formula, space group, case, theory, remark, result
bare amorphous HfO2, -, "etch step *HfBr3 + HBr(g) → *HfBr3-Br + H (on 1 O) (HBr splitting its H-Br bond; once the site has reacted with 3 HBr), 1.19 nm² cell", RPBE//r²SCAN+rVV10, not checked against measurements; a surface atom is also pulled from its site; one patch of a glass that a learned potential made; other bonds change too; the product isn't quite the equation's, "energy of reaction, separated reactants to product -1.20 eV"
amorphous InGaZnO4 (a-InGaZnO4), -, "O atom (bonded to 1 In, 1 Ga and 2 Zn; 3.23 Å from the defect) at interstitial H (charge +1; as a hydroxyl; nearest metals Ga at 2.4 Å, Zn at 2.5 Å, Zn at 2.7 Å, Zn at 2.8 Å and Ga at 2.9 Å)", DFT (r2SCAN), such values missed their lab check; a learned potential made the glass; includes a lasting rearrangement of the glass, ¹⁷O quadrupolar coupling constant C_Q -3.13 MHz; quadrupole asymmetry parameter η 0.39
interstitial O in amorphous In-Ga-Zn-O with an In:Ga:Zn atomic ratio of 1:3:2, -, "at a site where it rests at charge 0 as a peroxide ion, with O bonded to Ga at 1.87 Å, Zn at 2.13 Å, In at 2.46 Å, and O bonded to In at 2.18 Å, In at 2.26 Å, Fermi level at the conduction band minimum, against ½O2", hybrid DFT (HSE06), "a learned potential made the glass; not checked against measurements, and a related check on crystals missed; one site in one model", formation energy at charge 0 0.77 eV; formation energy at charge -2 -1.61 eV
gas-phase reaction Al(C2H5)2(hfac) → Al(C2H5)(hfac) + C2H5, -, hfac: hexafluoroacetylacetonate, PBE0-D3(BJ), not checked against measurements, ΔH_r(T = 298 K) 223.3 kJ/mol; entropy of reaction at 298 K and 1 bar 194 J/(mol K)
vacuum-separated Hf0.5Zr0.5O2 (-111) slab containing 5 cation layers and constructed from the monoclinic structure (space group P21/c), -, "hafnium and zirconium occupying alternate planes, 3 H2O added to each face of the 44 Å² cell", LDA on r²SCAN+rVV10 geometries, the same calculation in r2SCAN+rVV10 missed its lab check, "surface energy σ (mean of both faces, relative to the crystal and free H2O at 0 K) -0.4 J/m^2; adsorption energy per H2O relative to the bare film (negative if favorable) -1.586 eV"
elementary step TiF3* + * → TiF2* + F* on C54-TiSi2(111) with Si termination, -, -, RPBE//rev-vdW-DF2, the saddle has no imaginary mode on a rigid slab, activation energy from the adsorbed reactant 0.61 eV
Ge DB (Ge_2Si back-bonded) near SiO2/relaxed Si0.25Ge0.75(001), -, "0.5 Å into the Si0.25Ge0.75 from interface 2, total charge 0, reaction: Ge• + H2O → Ge-OH + H", LC-ωPBE, "one path at one site in one model; the released atom ends up bonded, not free; not checked against measurements", barrier for the forward reaction 1.68 eV; energy of the transition state relative to the final state 1.07 eV; E_FS − E_IS 0.61 eV
Zr(NEt2)4 adsorbed on α-cristobalite SiO2(101) with 4.9 single silanols per nm², -, "coverage 0.61 per nm², reacted: ZrC16H42N4 (with H2 from the surface, on O)", rev-vdW-DF2//r²SCAN+rVV10, the same calculation in r2SCAN+rVV10 missed its lab check; other products may be lower, "adsorption energy with surface reaction, referenced to the gas-phase molecule (exothermic negative) -2.28 eV"
"AlN(10-10), with one NH2 on each top Al and one H on each top N", -, "band of the wag of NH2 bonded to Al and Hf (mixed with the twist of NH2 bonded to Al and Hf; one mode per cell) at the reacting site after the step N-H* + Hf(NMe2)4 → N-Hf(NMe2)3* + HNMe2, 0.9 nm² cell", rev-vdW-DF2, not checked against measurements; the product may have lower forms, surface-normal component of the infrared intensity per cell 55 km/mol
"gas-phase dissociative attachment (e + BH3(OH2) → H + BH2(OH2)⁻, anion made up of weakly associated fragments)", -, -, ωB97M-V//ωB97X-D3(BJ), not checked against measurements, "E_th (thermochemical, 0 K) 0.86 eV"
clean β-Si3N4(0001) surface, -, "band of the N-C stretch of CH2 bonded to C and N (mixed with the N-C stretch of CH3 bonded to N; skeletal bend at Si bonded to four N; the highest in wavenumber of 3 such; one mode per cell) at the reacting site after the step Hf(NEtMe)4 → Hf(NEtMe)3* + NEtMe*, 1.5 nm² supercell", rev-vdW-DF2, not checked against measurements; the product may have lower forms, surface-normal component of the infrared intensity per cell 0.2 km/mol
freestanding 1T-PtS2 monolayer with one Bi adatom, -, -, r²SCAN+rVV10 with spin–orbit coupling, such values missed their lab check, trap level E_t − E_v (0/−) 1.58 eV; trap depth E_c − E_t (0/−) 0.44 eV; defect level ε(0/-1) with respect to the vacuum level -5.02 eV
CHCCHCHCC adsorbed on the Mo (110) facet, -, -, rev-vdW-DF2, -, closest C(ads)–Mo(surf) contact 2.04 angstrom; longest carbon-carbon bond length in the adsorbate 1.46 angstrom; maximum C-H bond length within the adsorbate 1.10 angstrom
Pb5 Rh4, "Fmmm, no. 69", "r2SCAN-relaxed structure, a < b < c", HSE06 + Boltzmann transport with a constant mean free path, the same calculation in r2SCAN missed its lab check, 1/(e·abs(mean R_H)) at 295 K 2.00 ×10²² cm⁻³; Hall mobility at 295 K normalized to a 1 nm mean free path 1.14 cm²/(V s)
"wurtzite ZnO (10-10) slab model (space group P63mc, 6 cation layers, no substrate)", -, "2×1 cell, with 1 × (3 O replaced by 2 N) on each face per 34 Å² cell", r²SCAN+rVV10, not checked against measurements; the k-mesh can miss a band edge, E_vac − E_VBM averaged over both surfaces 5.08 eV; electron affinity referenced to the mean vacuum level of the two surfaces 4.35 eV; calculated bandgap energy (counting any surface states) 0.7 eV
the aqueous cleavage of the Si-N bond of SiF3-NH2 (a cluster model of silicon nitride) by HF with H3O⁺, -, "3 further explicit waters, etchant at 1 mol/L, its parts already together, a second alternative to the lowest path found, associative path", r²SCAN-D4/SMD//B3LYP-D4, "this method missed its lab check; rough, as a constrained structure stands in for a saddle; ωB97M-V's Si-N barriers are far below those from measured etch rates", "ΔG‡(25 °C, largest rise from reactants or any earlier minimum) 71.6 kJ/mol"
wurtzite AlN(0001) thin film sandwiched between CoSi2(110) electrodes under short-circuit conditions, -, "monodomain film of 8 cation layers, CoSi2 in the fluorite structure strained to match it, abrupt interfaces", HSE06 band edges on the r²SCAN+rVV10 line-up, this method missed its lab check, conduction-band offset from the electrode Fermi level (P away from the interface) 1.82 eV; electron Schottky barrier height with polarization pointing toward the interface 2.97 eV; hole barrier height for polarization directed away from the interface 3.88 eV; hole Schottky barrier height with polarization pointing toward the interface 2.73 eV
outward diffusion of O at the Al/Ni-terminated NiAl(110) surface, -, "1.4 O atoms/nm², from its most stable site 2.15 to 4.3 Å deep to that up to 2.15 Å deep", rev-vdW-DF2, not checked against measurements, frequency factor at 300 °C 6.2e+12 s⁻¹
the gas-phase dissociative ionization e⁻ + BCl2(NMe3) → BCl2⁺ + NMe3 + 2 e⁻, -, -, r²SCAN-D4//ωB97X-D3(BJ), not checked against measurements, "E_th (thermochemical, 0 K) 8.89 eV"
"octafluorocyclobutane adsorbed on bare Si(100), with buckled dimers (p(2×2))", -, "coverage 0.85 per nm², reacted: split into C4F6 (unbound) and 2 × F (on Si), 2 C-F bonds opened", RPBE-D3//r²SCAN+rVV10, the same calculation in r2SCAN+rVV10 missed its lab check; other products may be lower, "adsorption energy with surface reaction, referenced to the gas-phase molecule (exothermic negative) -3.95 eV"
"Sb replacing Si at the coincidence heterointerface of the tetragonal polymorph of WSi2, (110) face, and the Ti-terminated (111) face of TiN", -, "one impurity atom per 0.71 nm², near-coincidence match of 4:9 surface cells, in-plane rotation 0.2°, misfit accommodated by straining TiN 1.2% and 0.4%", DFT-PBEsol, "not checked against measurements; an idealized interface, with no sites tried inside the TiN", "lowest segregation energy, referenced to a substitutional site in bulk WSi2 (negative values favour segregation) -0.81 eV"
GeH4 on clean W(110), -, "coverage 0.88 per nm², reacted: split into GeH (on W) and 3 × H (on W), 3 Ge-H bonds opened", RPBE, the same calculation in r2SCAN+rVV10 missed its lab check, "adsorption energy with surface reaction, referenced to the gas-phase molecule (exothermic negative) -3.67 eV"
gas-phase dissociation Sr(allyl)2⁺ → Sr(allyl)⁺ + allyl, -, -, ωB97M-V//ωB97X-D3(BJ), not checked against measurements, dissociation energy at 0 K 0.86 eV
the gas-phase dissociative electron attachment e⁻ + ScEtCl2 → ScCl2 + C2H5⁻, -, -, r²SCAN-D4//ωB97X-D3(BJ), not checked against measurements, "E_th (thermochemical, 0 K) 3.26 eV"
gas-phase reaction Ni(vtms)(CO)3 → Ni(vtms)(CO)2 + CO, -, vtms: vinyltrimethylsilane, r²SCAN-D4//PBE0-D3(BJ), this method missed its lab check, bond dissociation enthalpy at 298 K 91.7 kJ/mol
gas-phase reaction TiCp2Me2 → TiCpMe2 + Cp, -, -, a collision-limit estimate on PBE0-D3(BJ), not checked against measurements, log10 of the upper limit to the high-pressure-limit rate constant (s⁻¹) at 200 °C -11.2; log10 of the upper limit to the high-pressure-limit rate constant (s⁻¹) at 300 °C -5.4; log10 of the upper limit to the high-pressure-limit rate constant (s⁻¹) at 400 °C -1.3
substitutional Mg at the Al site in amorphous Al2O3 between two Mo(110) electrodes, -, "at interface 1, 2.9 Å from the electrode's outer plane, bonded to 4 O, 8.9×10¹³ per cm²", DFT (r2SCAN), one site in one model; includes another atom's leaving its site; includes a wider rearrangement of the stack; not checked against measurements, formation energy at the electrode's Fermi level (against hcp Mg and fcc Al) -0.02 eV
the reaction HCO* → CH* + O* on Al-terminated Al3Ti(110), -, -, rev-vdW-DF2, not checked against measurements, reaction energy with each species adsorbed separately -2.01 eV
O-site N with added F close to the a-Al2O3/a-InGaZnO4 interface, -, 0.2 Å from interface 1 on the amorphous InGaZnO4 side, HISS, one site in one model; one charge is only metastable; the glass itself may hold the carrier; includes a wider rearrangement of the stack; the same calculation in HSE06 missed its lab check, "trap energy E_T − E_V for the +1/0 transition, with respect to the a-InGaZnO4 valence band 3.79 eV"
gaseous ReO3⁻, -, anion of: rhenium trioxide, ωB97M-V//ωB97X-D3(BJ), -, ground-state multiplicity 1
zinc blende GaN with Zn on 4.17% of the cation sites and Nb on 2.08% of the cation sites, -, "stress-free, one quasi-random Ga45Zn2NbN48 cell", HSE06 on r²SCAN+rVV10 geometries, not checked against measurements, energy above the wurtzite phase 28.7 meV per formula unit
fragmentation of an isolated Se(SiH3)2 molecule into Se(SiH3)⁻ and SiH3 upon electron attachment, -, -, ωB97M-V//ωB97X-D3(BJ), not checked against measurements, "E_th (thermochemical, 0 K) 0.66 eV"